DFT results

## La3Pd3PtGa4 (Imm2)
HSE06 results
average DOS within approximately ±0.4 eV of the Fermi level: 0.588 states/eV per atom
ΔH<sub>mix</sub> relative to La<sub>3</sub>Pd<sub>4</sub>Ga<sub>4</sub> (Immm) and La<sub>3</sub>Pt<sub>4</sub>Ga<sub>4</sub> (Immm): 7.255 meV/atom

## orthorhombic MgCdZn<sub>4</sub>Te<sub>6</sub> (Pmm2), neutral native Te interstitial, 24-atom supercell
CAM-B3LYP results
computed widest band gap in the vicinity of the Fermi level: 4.565 eV
computed E<sub>gap</sub> (HOMO-LUMO): 4.565 eV

## Ca2Ag3Ga4Al (P-4m2)
PBEsol results
average DOS within approximately ±0.4 eV of the Fermi level: 0.415 states/eV per atom

## rhombohedral Cs<sub>3</sub>Rb<sub>2</sub>CuSb<sub>2</sub>(10-10) surface (R-3m), thickness t = 9.0 Å
HISS results
remark: doubtful: the gap is so narrow that the bands may be crossed or inverted
computed direct gap E<sub>g</sub>,dir: 0.203 eV